DFT results

gas-phase reaction Ni(dmamp)2 → Ni(dmamp) + dmamp, dmamp: 1-dimethylamino-2-methyl-2-propoxo by PBE0-D3(BJ) (remark: a ground state's spin is unsure) => R(Ni-O_LG) in the reactant, LG = leaving group 1.832 angstrom, R(Ni-N_LG) in the reactant, LG = leaving group 1.949 angstrom, cumulative Wiberg-Mayer bond order of the leaving ligand to the remaining fragment 0.81, net Bader charge on the leaving group in the reactant -0.50 e, electronic bond dissociation energy without fragment relaxation 485 kJ/mol